Calculated properties

rVV10 predicts that trigonal S₃Se₃Sn₂Zr (space group P3m1) (uniaxial strain ∥ [112̄0]: +0.75%) has a calculated lowest direct band-gap energy E_dir of 0.907 eV.
Stillinger-Weber (force field) gives monoclinic SSe₂TeZn₄ (space group Cm) a K_0 of 80 GPa.
PBEsol gives triclinic AgCuGa₂S₂Se₂ (space group P1) a volume per atom of 21 Å³/atom.
PBEsol gives tetragonal BrCl₅Cs₂Po (space group I4mm) (biaxial ε_∥ = +1%, (100) plane) (remark: without LO-TO splitting) an ω_max(Γ) of 272 1/cm.